Simulation summary

formula, system, functional, remark, oxygen-17 quadrupolar coupling C_Q [MHz], EFG tensor asymmetry
amorphous InGaZnO4, "O atom (bonded to 2 In and 2 Zn at 1.87 to 2.26 Å), defect-free, quenched sample 8", r2SCAN meta-GGA, such values missed their lab check; a learned potential made the glass, -1.13, 0.87